Calculated properties

normal-density SiO2 continuous random network generated by bond switching, one CO2 molecule, solute at rest in its lowest-energy site in one amorphous cell, centred 2.68 Å from the nearest atom of the solute-free host, minimum solute–host separation r(C–O) = 2.73 Å by r2SCAN+rVV10 (remark: the glass is a bond-switching model) -> QTAIM charge of the molecule -0.04 e, max. bond length (molecule) 1.169 Å, maximum atomic displacement of the glass 0.13 Å, E_strain (glass) 0.04 eV
porous methylated silica glass (SiCOH) containing two CH3 groups per three Si (modeled by Si27C18O45H54), one NH3 molecule, solute at rest in its lowest-energy site in one amorphous cell, centred 2.47 Å from the nearest atom of the solute-free host, minimum solute–host separation r(H–O) = 2.39 Å by r2SCAN+rVV10 (remark: the glass is a bond-switching model) -> QTAIM charge of the molecule 0.01 e, max. bond length (molecule) 1.021 Å, maximum atomic displacement of the glass 0.28 Å, E_strain (glass) 0.03 eV